First-principles data

- CsAg2IBrCl (Pmmn, #59), periodic 2/2 multilayer: SevenNet-l3i5 (machine-learned potential) formation energy -0.92 eV per atom